First-principles data

gaseous AlH2(OtBu), name: (tert-butoxo)dihydridoaluminium
functional: CCSD(T)//ωB97X-D3(BJ)
remark: not checked against measurements; the ion is at best metastable
adiabatic electron affinity: 0.11 eV
anion vertical electron detachment energy (VEDE): 0.90 eV

gaseous Rh(EtCp)(C2H4)2, name: (ethylcyclopentadienyl)bis(ethylene)rhodium
functional: ωB97M-V//ωB97X-D3(BJ)
remark: not checked against measurements; the ion is at best metastable
adiabatic electron affinity: -0.13 eV
anion vertical electron detachment energy (VEDE): 0.56 eV

gaseous SiEtF2, name: ethyldifluorosilicon
functional: ωB97M-V//ωB97X-D3(BJ)
adiabatic electron affinity: 1.72 eV

gaseous AcOMe, name: methyl acetate
functional: r²SCAN-D4//ωB97X-D3(BJ)
remark: not checked against measurements; the ion is at best metastable
EA (adiabatic, anion made up of loosely associated fragments): -0.15 eV
VDE (fragmented anion, loosely held together): 3.51 eV

gaseous Co(CO)(NO)(SMe2), name: carbonyl(dimethyl sulfide)(nitrosyl)cobalt
functional: B2GP-PLYP-D3(BJ)//ωB97X-D3(BJ)
remark: not checked against measurements
adiabatic electron affinity: 0.41 eV

gaseous CH3Cl, name: chloromethane
functional: PBE0-D3(BJ)//ωB97X-D3(BJ)
remark: not checked against measurements
EA (adiabatic, anion made up of loosely associated fragments): 0.15 eV
VDE (fragmented anion, loosely held together): 3.70 eV

gaseous SiF3(OiPr), name: trifluoro(isopropoxy)silane
functional: CCSD(T)//ωB97X-D3(BJ)
remark: not checked against measurements; the ion is at best metastable; a dipole-bound anion wouldn't show in this basis
adiabatic electron affinity: -0.82 eV

gaseous NiCl(NH3), name: amminechloronickel
functional: ωB97M-V//ωB97X-D3(BJ)
remark: not checked against measurements; a ground state's spin is unsure; spin-contaminated
adiabatic electron affinity: 0.17 eV